At the PBE0 level, Al₁₀GaInN₆P₆ (space group P1) (remark: doubtful: it includes the strain energy of another functional's geometry) shows a mixing energy relative to GaAl₅N₃P₃ and InAl₅N₃P₃ in the Cm structure of 2.702 meV per atom.